First-principles data

[DFT (LDA)] rhombohedral As2S2Se (#166), on the lattice of Sb2S2Se: computed E_gap = 0.19 eV; vs measured: unstrained As2S2Se (amorphous): optical gap 1.79 eV (298 K, photon energy where absorption coefficient is about 8 cm-1, optical transmission)